| formula | symmetry | case | measured | functional | remark | result |
|---|---|---|---|---|---|---|
| C15 Co2Yb | - | under biaxial strain of +3% in the (001) plane, other dimensions fixed | - | DFT-PBEsol | - | avg. NN distance rNN 2.649 Å; minimum distance from Yb to its nearest neighbors 2.920 Å; maximum first-shell bond length around ytterbium 3.094 Å |
| Cu4CdSrO6 | Pmm2 | (001) biaxial strain, ε = +3.6% | - | MACE-MPA-0 (machine-learned potential) | - | strain energy 21.23 meV atom⁻¹; mean in-plane stress σ∥ (positive = tensile) 7.499 GPa |
| Hg3SeTe2 | P63mc | - | - | AM05 | doubtful: it includes the strain energy of another functional's geometry | formation energy from the elements -0.16 eV/atom |
| 10H-SiC | P3m1 | external pressure of 16 GPa | SiC (phase not stated) at ambient pressure: band gap 2.99 eV (indirect) | DFT-HSE06 | - | calculated E_gap 2.94 eV |
| AuMoZrHf | P4mm | - | - | DFT-r2SCAN | - | V/N 19.0 Å3/atom |
| Sc2AlN | P63/mmc | - | - | DFT-r2SCAN | - | calculated E_gap 0.00 eV |
| ordered Sc1.5Ga0.5YN3 | P-6m2 | - | - | DFT-r2SCAN | without LO-TO splitting | maximum zone-center phonon frequency (no LO-TO splitting) 782 1/cm |
| TeSe2 | Cmmm | - | - | PBEsol+D3(BJ) | - | calculated E_gap 0.00 eV |